DFT results

hydroxylated monoclinic HfO2(-111), with 2.3 terminal OH and 2.3 bridging OH per nm², reaction [C4H9S]* + MoO2Cl2 → Cl* + [C4H9S]MoO2Cl* at a full inhibitor layer of butanethiol (bound by BuSH + OH* → C4H9S* + H2O; 3.8 per nm²), less one molecule per cell,, 1.31 nm² cell, gas at 10 Pa by transition-state theory on HSE06-D3(BJ)//r2SCAN+rVV10 (remark: not checked against measurements; from a constrained structure, not a true saddle; with estimated vibrations) -> Arrhenius activation energy of the reaction from the adsorbed state at 400 °C 0.85 eV, base-10 logarithm of the unimolecular rate constant from the adsorbed state in s⁻¹ at 400 °C 6.9, log10 of the forward rate per site in s⁻¹ at 400 °C, ignoring the reverse reaction 4.2
(0001) facet of wurtzite-type ZnO bearing 5.6 bridging hydroxyl (OH) groups per square nanometer, reaction Mo(CO)6 → Mo(CO)5* + CO, 1.08 nm² supercell, gas pressure 10 Pa by transition-state theory on ωB97M-V//r2SCAN+rVV10 (remark: r2SCAN+rVV10 missed its lab check on sticking probabilities; the polar slab has an unscreened field) -> Arrhenius activation energy of the reaction from the adsorbed state at 250 °C 1.02 eV, base-10 logarithm of the unimolecular rate constant from the adsorbed state in s⁻¹ at 250 °C 3.3, decadic logarithm of the reverse reaction rate constant, k in s⁻¹, at 250 °C 4.3, log10 of the reaction probability per surface collision at 250 °C -9.0